At the hybrid DFT (HSE06) level, TaIr [Cmcm] shows a shear sound speed (polycrystalline) of 2.566 km s⁻¹ and a Debye temperature derived from elastic moduli of 336.3 K.
According to BEEF-vdW, As1 B1 In3 P3 [Amm2] (remark: without LO-TO splitting) has a highest optical phonon frequency at Γ of 551 cm^-1.
At the DFT (r2SCAN) level, Bi2Si2O7 [C2/m] shows a cell volume per atom of 14 Å³/atom.
At the hybrid DFT (HSE06) level, Ni1 Pd1 Sn1 [P4/nmm] shows a cell volume per atom of 16 Å³/atom.
At the DFT (r2SCAN) level, Cu7 Hg3 [C2/m] (uniaxial [001] strain of -1.5%) shows a computed energy band gap of 0.0 eV.
At the DFT-PBEsol level, PdGe [Cmcm] shows a computed energy band gap of 0.0 eV.
According to WC, Cd1 Eu2 In6 [P-3m1] has a computed energy band gap of 0.0 eV.
According to DFT-PBEsol, Mg1 Pb3 S6 Sn2 [P3m1] has an elastic constant C44 of 48.67 GPa, a Poisson's ratio (Hill) of 0.280, an isotropic aggregate VP of 4.107 km s⁻¹, a shear sound speed (polycrystalline) of 2.271 km s⁻¹ and a Debye temperature derived from elastic moduli of 262.4 K.